Computed values

| crystal | space group | case | method | remark | result | expt. |
|---|---|---|---|---|---|---|
| MAX-phase Zr<sub>2</sub>InN | - | +1.6% (0001) biaxial strain | r²SCAN+rVV10 | doubtful | strain energy 6.558 meV atom⁻¹ | - |
| rhombohedral FeAu | #166 | treated as non-magnetic | DFT (PBEsol) | - | volume 13.7 Å^3/atom | - |
| tetragonal ZrTaFe<sub>2</sub>Ir<sub>2</sub>Ga<sub>2</sub> | #115 | - | MACE-MPA-0 (machine-learned potential) | - | lowest Γ-point phonon frequency excluding acoustic modes (imaginary reported as negative) 78.91 cm-1 | - |
| rhombohedral Hf<sub>2</sub>MnCo<sub>3</sub> | #166 | -1.5% equibiaxial strain in (0001), other strain components zero | r2SCAN meta-GGA | - | magnetic moment 0.89 μ_B/atom | - |
| orthorhombic ScNbF<sub>8</sub> | #38 | - | SevenNet-0 (machine-learned potential) | - | volume 13.1 Å^3/atom | - |
| La2RhIn4Si2 | I4/mmm | - | DFT (PBEsol) | without LO-TO splitting | highest Γ-point phonon frequency 235 cm-1 | - |
| trigonal Ti<sub>8</sub>Al<sub>4</sub>CN<sub>3</sub> | #164 | ε_[1-100] = -3%, uniaxial | DFT (PBEsol) | - | DOS within ~0.4 eV of E<sub>F</sub> 0.430 states/eV per atom; strain energy 11.15 meV atom⁻¹; uniaxial stress (tension positive) -9.385 GPa | - |
| trigonal Sr<sub>5</sub>PbTe<sub>6</sub> | #162 | - | WC | doubtful: it includes the strain energy of another functional's geometry | heat of formation -1.45 eV/atom | - |
| tetragonal Nb<sub>5</sub>Pd | #123 | - | WC | - | DOS within ~0.2 eV of E<sub>F</sub> 1.096 states/eV per atom | - |
| Xe | Im-3m | - | rVV10 | - | energy at which optical absorption first reaches 10 per micrometre 6.533 eV; reflectance at 589 nm 6.668 %; n at 589 nm 1.696; imaginary part of the refractive index at 589 nm 0.000; n at 193 nm 2.176; imaginary part of the refractive index at 193 nm 0.139 | Xe (solid, Fm-3m): refractive index 1.485 (at 589 nm, 80 K) |
| tetragonal NbTa<sub>2</sub>Fe<sub>3</sub> | #123 | - | DFT (PBEsol) | - | volume 13.9 Å^3/atom | - |
| tetragonal ordered Mg<sub>0.25</sub>Zn<sub>0.5</sub>Hg<sub>0.25</sub>S | #82 | - | PET-MAD-S 1.6+D3(BJ) (machine-learned potential) | - | elastic constant C<sub>44</sub> 34.58 GPa; isotropic Poisson ratio (VRH) 0.344; longitudinal wave velocity of the polycrystalline aggregate 4.608 km/s; transverse elastic wave velocity in the polycrystal 2.247 km/s; Debye temperature from elastic constants 270.4 K | - |
| tetragonal Pd<sub>2</sub>Co<sub>3</sub>Pt<sub>2</sub>Ni | #119 | lattice parameters set to Fe<sub>2</sub>Co<sub>3</sub>Pt<sub>2</sub>Ni values | DFT (PBEsol) | - | magnetic moment 0.93 μ_B/atom | - |
| SrSnTi2O6 | R3 | on the lattice of SrSnHf2O6 | r2SCAN meta-GGA | - | Debye temperature from elastic constants 293.9 K | - |
| tetragonal La<sub>2</sub>RhPt<sub>3</sub>Sn<sub>4</sub> | #115 | - | r2SCAN meta-GGA | doubtful | DOS within ~0.2 eV of E<sub>F</sub> 0.571 states/eV per atom | - |
| trigonal Mo<sub>2</sub>CoNi<sub>2</sub>Si<sub>4</sub> | #156 | - | HSE06 hybrid DFT | - | volume 13.7 Å^3/atom | - |